{"formula": "Ga2In2Sb3As", "sg": "P4mm", "xc": "HISS", "remark": "doubtful: the cell and its end members may not have kept one structure", "energy of mixing from InGaSb2 and InGaAs2 in the P4/nmm structure [meV/atom]": 11.46}